Computed values

Within dielectric-dependent range-separated hybrid r2SCAN, an adatom of Cl on free-standing monolayer MoS2 (2H) under 4% biaxial tension is found to have a stable charge state at midgap Fermi level of 0.00 e, a maximum stable charge state of 1 e and a lowest stable charge state of -1 e.